Computed values

AgZn2BO4 [#121] was studied in r2SCAN, where its formation energy from the elements equals -1.7 eV atom⁻¹.

Within HSE06, CaInSiH [#156] (remark: without LO-TO splitting) is found to have a highest-frequency Γ mode without LO–TO splitting of 1154 cm^-1.